First-principles data

Compound & Symmetry & Method & Largest spin moment within a sphere [μB] \\
\hline
NpMg2Na3S6 & C2/m, no. 12 & DFT-r2SCAN & 2.37 \\